Calculated properties

Pd2Al3 (P-3m1), free-standing 0.44 nm diameter [10-10] nanowire, 7 atoms per repeat, as Al4Pd3 / RPBE on rescaled r2SCAN geometries (remark: this method missed its lab check on elements' work functions; partly reconstructed from the ideal cut; run without spin, though it may be magnetic) / work function Φ: 3.68 eV
initially bare ZrN(100), after adsorbing 19.1 H per nm², 0.84 nm² cell / RPBE//r2SCAN+rVV10 (remark: a rebuilt layer, which a real surface needn't reach) / WF: 3.31 eV / change in work function from the unmodified surface: 1.18 eV
Ta2N (P-3m1), free-standing 0.62 nm diameter [10-10] nanowire, 12 atoms per repeat, as Ta8N4 / DFT (r2SCAN) (remark: this method missed its lab check on elements' work functions; magnetic here, unlike the bulk, perhaps spuriously) / work function Φ: 3.72 eV
OsSi (Pm-3m), free-standing 2.91 nm thick (110) film, 14 atomic layers / PBEsol on rescaled r2SCAN geometries (remark: this method missed its lab check on elements' work functions) / work function Φ: 5.14 eV
Al3Zr (I4/mmm), free-standing 1.36 nm diameter [110] nanowire, D023 structure, 48 atoms per repeat, as Al36Zr12 / RPBE on rescaled r2SCAN geometries (remark: this method missed its lab check on elements' work functions) / work function Φ: 3.86 eV
Ni (Fm-3m), free-standing 0.56 nm diameter [111] nanowire, 14 atoms per repeat / DFT-PBEsol (remark: this method missed its lab check on elements' work functions) / work function Φ: 4.39 eV
Al3Hf (I4/mmm), free-standing 0.56 nm diameter [110] nanowire, D022 structure, 8 atoms per repeat, as Al6Hf2 / RPBE on rescaled r2SCAN geometries (remark: this method missed its lab check on elements' work functions; partly reconstructed from the ideal cut) / work function Φ: 3.64 eV
HCOO overlayer on Ir(100), 1.19 nm² cell / rev-vdW-DF2 (remark: at best metastable in rev-vdW-DF2; a forced packing, past saturation) / electron work function at a surface coverage of 11.8 nm⁻²: 7.88 eV / mean Bader charge per adsorbate at 11.8 per nm²: -0.40 e
VSi2 (P6222), free-standing 1.13 nm thick (10-10) film, 17 atomic layers, both faces Si-terminated and cut 0.64 Å above the next Si layer / PBEsol on rescaled r2SCAN geometries (remark: this method missed its lab check on elements' work functions) / work function Φ: 4.40 eV
OsAl (Pm-3m), free-standing 0.43 nm thick (111) film, 5 atomic layers, both faces Al-terminated / PBEsol on rescaled r2SCAN geometries (remark: this method missed its lab check on elements' work functions) / work function Φ: 4.78 eV
an adlayer of CH3O on Al-terminated NiAl(100), 1.0 nm² cell / rev-vdW-DF2 / electron work function at a surface coverage of 10.0 nm⁻²: 2.65 eV / mean Bader charge per adsorbate at 10.0 per nm²: -0.89 e / electron work function at a surface coverage of 11.0 nm⁻²: 2.40 eV / mean Bader charge per adsorbate at 11.0 per nm²: -0.89 e / electron work function at a surface coverage of 12.1 nm⁻²: 2.15 eV / mean Bader charge per adsorbate at 12.1 per nm²: -0.90 e
clean Mo(211) surface after uptake of 6.2 N atoms/nm², 0.97 nm² cell / rev-vdW-DF2//r2SCAN+rVV10 (remark: r2SCAN+rVV10 missed its lab check on level shifts; r2SCAN+rVV10's magnetism here may be an artefact) / WF: 4.79 eV / change in work function from the unmodified surface: 0.43 eV
CuAl2 (I4/mcm), free-standing 3.11 nm thick (110) film, 29 atomic layers, both faces Al-terminated and cut 1.35 Å above the next Al layer, with 4.9 O atoms/nm² adsorbed in an ordered layer on the top face / RPBE on rescaled r2SCAN geometries (remark: this method missed its lab check on elements' work functions) / (Φ_top + Φ_bottom)/2: 4.24 eV
adsorbate layer of NH3 on Ni2Al3(10-11) with Al termination, 1.21 nm² cell / rev-vdW-DF2 / electron work function at a surface coverage of 0.8 nm⁻²: 3.27 eV / mean Bader charge per adsorbate at 0.8 per nm²: -0.08 e / electron work function at a surface coverage of 4.1 nm⁻²: 2.22 eV / mean Bader charge per adsorbate at 4.1 per nm²: -0.18 e / electron work function at a surface coverage of 5.8 nm⁻²: 2.31 eV / mean Bader charge per adsorbate at 5.8 per nm²: -0.24 e
Rh (Fm-3m), free-standing 3.08 nm thick (111) film, 14 atomic layers, with 8 H atoms/nm² adsorbed in an ordered layer on the top face / PBEsol on rescaled r2SCAN geometries (remark: this method missed its lab check on elements' work functions) / (Φ_top + Φ_bottom)/2: 5.29 eV
H/NbN(100) with 5.2 H atoms nm⁻² adsorbed on the originally clean surface, 0.78 nm² cell / r2SCAN+rVV10 (remark: a rebuilt layer, which a real surface needn't reach) / WF: 3.44 eV / change in work function from the unmodified surface: 0.26 eV
HfN (Fm-3m), free-standing 1.75 nm thick (110) film, 11 atomic layers / DFT (r2SCAN) (remark: this method missed its lab check on elements' work functions; magnetic here, unlike the bulk, perhaps spuriously) / work function Φ: 3.83 eV
Cu (Fm-3m), free-standing 1.14 nm thick (110) film, 9 atomic layers, with 5.5 O atoms/nm² adsorbed in an ordered layer on the top face / DFT (r2SCAN) (remark: this method missed its lab check on elements' work functions) / (Φ_top + Φ_bottom)/2: 4.96 eV
HfSi2 (Cmcm), free-standing 1.89 nm thick (110) film, 32 atomic layers, both faces Si-terminated and cut 0.38 Å above the next Si layer / RPBE on rescaled r2SCAN geometries (remark: this method missed its lab check on elements' work functions) / work function Φ: 4.77 eV
TaAs (I41md), free-standing 0.59 nm thick (001) film, 4 atomic layers, unlike faces with the top one Ta-terminated, with 8.4 F atoms/nm² adsorbed in an ordered layer on the top face / RPBE on rescaled r2SCAN geometries (remark: this method missed its lab check on elements' work functions) / (Φ_top + Φ_bottom)/2: 5.37 eV
MoP (P-6m2), free-standing 1.13 nm thick (11-20) film, 7 atomic layers, with 5.6 Cl atoms/nm² adsorbed in an ordered layer on the top face / RPBE on rescaled r2SCAN geometries (remark: this method missed its lab check on elements' work functions) / (Φ_top + Φ_bottom)/2: 4.63 eV
clean W(110) surface after uptake of 3.5 S atoms/nm², 0.85 nm² cell / r2SCAN+rVV10 (remark: this method missed its lab check on level shifts) / WF: 4.84 eV / change in work function from the unmodified surface: -0.09 eV
ZrSi2 (Cmcm), free-standing 1.19 nm thick (110) film, 20 atomic layers, both faces Si-terminated and cut 0.37 Å above the next Si layer / RPBE on rescaled r2SCAN geometries (remark: this method missed its lab check on elements' work functions) / work function Φ: 4.85 eV
initially bare Al(100), after adsorbing 0.8 I per nm², 1.27 nm² cell / RPBE//r2SCAN+rVV10 (remark: r2SCAN+rVV10 missed its lab check on level shifts) / WF: 4.28 eV / change in work function from the unmodified surface: 0.04 eV